DFT results

| compound | method | remark | ΔE_form (ref. CH4(g) and H2(g)) [eV] |
|---|---|---|---|
| CH2CC on Ir(100) | optB88-vdW//rev-vdW-DF2 | the same calculation in rev-vdW-DF2 missed its lab check | 2.60 |